DFT results

Task: estimate the DFT (r2SCAN) result for tetragonal Be2Fe5Ta3 [P4/mbm].
Answer: volume 12 Å³ per atom

Task: estimate the DFT (r2SCAN) result for rhombohedral CsMgB3F12 [R-3].
Answer: volume 16 Å³ per atom

Q: What does DFT (r2SCAN) give for cubic Ru12W13Mg4 [I-43m] (no spin)?
A: The volume is 15 Å³ per atom.

Task: estimate the DFT (PBEsol) result for tetragonal ZnIr3Sc4Ba [P4/nmm].
Answer: volume 20 Å³ per atom

Q: What does DFT (r2SCAN) give for orthorhombic Ir4Co5 [Cmcm]?
A: The volume is 12 Å³ per atom.

Q: What does DFT (r2SCAN) give for tetragonal CuCo2Fe9 [P4/mmm]?
A: The volume is 12 Å³ per atom.

Q: What does DFT (r2SCAN) give for monoclinic Sn5Co2 [C2/c]?
A: The volume is 20 Å³ per atom.

Q: What does r²SCANh give for tetragonal ZnAg15SiP15N32 [I-4]?
A: The volume is 11 Å³ per atom.

Q: What does DFT (r2SCAN) give for monoclinic B3AsP2 [Cc]?
A: The volume is 12 Å³ per atom.

Q: What does DFT (r2SCAN) give for rhombohedral Ga2Zr3N2 [R-3m]?
A: The volume is 15 Å³ per atom.

Q: What does DFT (r2SCAN) give for quaternary Heusler SnRhCoMn?
A: The volume is 14 Å³ per atom.

Task: estimate the r²SCAN+rVV10 result for orthorhombic BiSr4Li2AsTe2 [Pmmn].
Answer: volume 31 Å³ per atom